Computed values

Task: estimate the r²SCAN+rVV10 result for a bilayer of GaSe-type Ga2SSe (Se-Ga-Ga-S from the bottom) on GaSe midway between AbbA BaaB and AbbA CbbC stacking (sites lettered from the bottom, anions in capitals, strained to a common lattice) (remark: not checked against measurements).
Answer: E_rel vs. AbbA BaaB stacking 14.31 meV per unit cell, vertical separation between the closest atomic planes of neighboring layers 3.436 Å and dipole potential step (upper vacuum relative to lower vacuum) -221.2 mV